Calculated properties

CuNiPdO4 (space group Imma) by r2SCAN+U -> theoretical whole band gap of the insulating spin 1.10 eV
PtIr5Hf2 (space group #55) by r2SCAN meta-GGA -> wavelength (dip in reflectance) 470 nm, reflectance (dip in reflectance) 44 %
InBS2 (space group #166) by r2SCAN shifted to the HSE06 gap -> theoretical onset above band gap 0.10 eV, onset of direct absorption at 10 per μm 2.55 eV, direct absorption at 589 nm 0.00 per μm, efficiency of an ideal solar cell 0.5 μm thick by direct absorption 15.1 %
Ga2NiY2 (space group #12) by r2SCAN meta-GGA -> states at the Fermi level per eV per atom of its element (Y 4d) 0.58, states at the Fermi level per eV per atom of its element (Ni 3d) 0.44, states at the Fermi level per eV per atom of its element (Ga 4s) 0.021, states at the Fermi level per eV per atom of its element (Ga 4p) 0.45
ErNa3Sb2Te6 (space group #12) by r2SCAN+rVV10 shifted to the HSE06 gap -> refractive index at long wavelengths 3.41, electronic permittivity 11.6, refractive index at 589 nm 6.09, birefringence at long wavelengths 0.479, birefringence at 589 nm 3.270, onset of direct absorption at 1 per μm 2.05 eV
BeRbP (space group #12) by r2SCAN+rVV10 -> volume 24.2 Å³ per atom
KRaCuF6 (space group P312) by r2SCAN shifted to the HSE06 gap -> onset of direct absorption at 1 per μm 4.29 eV, theoretical onset above band gap 0.01 eV, onset of direct absorption at 10 per μm 4.29 eV, direct absorption at 589 nm 0.00 per μm, efficiency of an ideal solar cell 0.5 μm thick by direct absorption 0.0 %
RaCs2I4 (space group #12) by r2SCAN+rVV10 -> electron density of states mass 0.68 m_e, effective density of conduction states at 300 K 1.4e+19 per cm³, distance to the next conduction band 1.17 eV, hole mass 1.2 m_e, hole density of states mass 1.5 m_e, effective density of valence states at 300 K 4.6e+19 per cm³
Co3As2O8 (space group #14) by r2SCAN+U shifted to the HSE06 gap -> refractive index at 589 nm (at 36° from c) 1.89, refractive index at 589 nm (along b) 1.91, refractive index at 589 nm (at 37° from a) 1.92
Bi2In2Pd3 (space group #166) by r2SCAN+rVV10 -> unscreened plasma energy of free electrons 5.06 eV, least unscreened plasma energy over polarisations 4.84 eV, lowest plasmon 11.42 eV, plasmonic quality −ε1/ε2 at 633 nm 0.24, sunlight absorbed by an opaque piece 37 %, daylight through a 10 nm film 29 %
VF5 (space group #19) by HSE06 hybrid DFT -> theoretical least direct gap 4.98 eV, theoretical band gap with spin-orbit coupling 4.97 eV
Pt2Ni5Co (space group #12) by r2SCAN meta-GGA -> states at Fermi level with spin-orbit coupling 1.02 per eV per atom, cohesive energy with spin-orbit coupling 4.79 eV/atom
GaAu2Mg8 (space group #12) by r2SCAN meta-GGA -> bulk modulus 55 GPa
SnPtBa2O6 (space group #166) by r2SCAN meta-GGA -> electrons per atom (filled shells, Sn 5p) 0.9, band centre from the valence band top (filled shells, Sn 5p) -4.65 eV, electrons per atom (filled shells, O 2p) 5.1, band centre from the valence band top (filled shells, O 2p) -2.82 eV
Sn8Mg3Sr3 (space group #71) by r2SCAN meta-GGA -> resistivity times mean free path along worst axis 27.9 ×10⁻¹⁶ Ω m²
Ag4Ca3Ge4 (space group #71) by r2SCAN meta-GGA -> colour CIELAB (L*) 65, colour CIELAB (a*) 3, colour CIELAB (b*) -11, colour CIELAB (C*) 12
Mg3(PO4)2 (space group P-1) by r2SCAN shifted to the HSE06 gap -> refractive index at long wavelengths 1.60, electronic permittivity 2.55, refractive index at 589 nm 1.61, birefringence at long wavelengths 0.011, birefringence at 589 nm 0.011, Abbe number 87 [measured: Mg3(PO4)2 (farringtonite, P21/c): refractive index 1.54 (at 589 nm, least principal value)]
Sn2PtBa (space group #166) by r2SCAN meta-GGA -> volume 28.5 Å³ per atom
Pt2VTi5 (space group #115) by r2SCAN meta-GGA -> sizes of spin moments (with spin-orbit coupling, V) 1.22 μB
Co3Si (space group Pnma) by r2SCAN meta-GGA -> formation energy -0.14 eV per atom
TaV2Al4 (space group I4/mmm) by r2SCAN meta-GGA -> shear modulus 102 GPa, Young's modulus 245 GPa, Poisson ratio 0.20, density 6.10 g/cm³, hydrostatic bulk modulus 138 GPa, universal anisotropy index 0.21
Cu2PtMn (space group #139) by r2SCAN meta-GGA -> formation energy -0.31 eV per atom
Hf5ScP6 (space group #12) by r2SCAN meta-GGA -> elastic constant (C11) 250 GPa, elastic constant (C12) 73.2 GPa, elastic constant (C13) 105 GPa, elastic constant (C22) 252 GPa, elastic constant (C23) 105 GPa, elastic constant (C33) 219 GPa
MgPbI4 (space group #12) by r2SCAN+rVV10 shifted to the HSE06 gap -> onset of direct absorption at 1 per μm 3.59 eV, theoretical onset above band gap 0.35 eV, onset of direct absorption at 10 per μm 3.87 eV, direct absorption at 589 nm 0.00 per μm, efficiency of an ideal solar cell 0.5 μm thick by direct absorption 0.9 %